WMoN2 (space group P3m1, no. 156) by LDA -> electronic density of states near the Fermi level (within about 0.2 eV) 0.351 states/eV per atom
WMoN (space group R3m, no. 160), at p = 1.5 GPa by r2SCAN -> electronic density of states near the Fermi level (within about 0.2 eV) 0.523 states/eV per atom, Fermi velocity averaged over the Fermi surface 4.015 10⁵ m/s
MoVC2 (space group R-3m, no. 166) by SCAN -> electronic density of states near the Fermi level (within about 0.2 eV) 0.547 states/eV per atom, Fermi velocity averaged over the Fermi surface 5.257 10⁵ m/s
NiAs-type NiSe by LDA -> electronic density of states near the Fermi level (within about 0.2 eV) 0.651 states/eV per atom, Fermi velocity averaged over the Fermi surface 4.090 10⁵ m/s
MgRh (space group Pm-3m, no. 221), in the unit cell of MgAg by SCAN (remark: doubtful) -> electronic density of states near the Fermi level (within about 0.2 eV) 0.615 states/eV per atom
Pt3Zn3SnSb (space group Pmm2), -0.75% biaxial strain in the (100) plane by LDA -> electronic density of states near the Fermi level (within about 0.2 eV) 0.300 states/eV per atom
Sc3PbC (space group Pm-3m, no. 221), (001) in-plane biaxial strain of +1.5% by r2SCAN -> electronic density of states near the Fermi level (within about 0.2 eV) 0.515 states/eV per atom
RuNbO4 (space group Cmmm), +4.5% shear strain between [100] and [001] by PBE -> electronic density of states near the Fermi level (within about 0.2 eV) 0.572 states/eV per atom, near-E_F spin polarization -44.22 %, largest local spin magnetic moment μ_spin 0.799 μ_B, E_strain 7.834 meV/atom, τ_shear 4.857 GPa
In2Pb (space group Fm-3m, no. 225) by PBE (remark: doubtful) -> electronic density of states near the Fermi level (within about 0.2 eV) 0.308 states/eV per atom
cubic antiperovskite Cu3PdN by r2SCAN -> electronic density of states near the Fermi level (within about 0.2 eV) 0.090 states/eV per atom
NbTaN2 (space group P-3m1), on the lattice of HfTaN2 by r2SCAN (remark: doubtful: the average over energy may be far from the value at the Fermi level itself, and can even change the other way) -> electronic density of states near the Fermi level (within about 0.2 eV) 0.334 states/eV per atom
TlVP2Br2 (space group P-6m2, no. 187) by vdW-DF2 -> electronic density of states near the Fermi level (within about 0.2 eV) 0.486 states/eV per atom
CoPt2Al2 (space group Imm2, no. 44) by PBEsol -> electronic density of states near the Fermi level (within about 0.2 eV) 0.640 states/eV per atom
CoPtAgAl (space group P4mm, no. 99) by WC -> electronic density of states near the Fermi level (within about 0.2 eV) 0.922 states/eV per atom, Fermi velocity averaged over the Fermi surface 2.694 10⁵ m/s, near-E_F spin polarization -55.91 %, largest local spin magnetic moment μ_spin 1.057 μ_B
Pb2AsPS6 (space group C2/m) by rSCAN -> electronic density of states near the Fermi level (within about 0.2 eV) 0.365 states/eV per atom
In2B2P3Sb (space group Cmm2, no. 35) by PBE -> electronic density of states near the Fermi level (within about 0.2 eV) 0.318 states/eV per atom